When ZnS [P63mc] (+1.6% biaxial strain in the (0001) plane, other dimensions held) is calculated with r²SCAN, the directional harmonic mean hole mass ⟨1/m_h*⟩⁻¹ is 0.446 m_0, the energy relative to the unstrained structure is 5.535 meV/atom and the mean in-plane stress σ_∥ (positive = tensile) is 2.938 GPa. Measurements on unstrained ZnS (phase not stated) find a hole mass of 0.58 m_e.